At the r²SCAN level, SrOsTeO6 (P312) shows an average osmium spin moment with its induced spin polarisation included of 2 μB.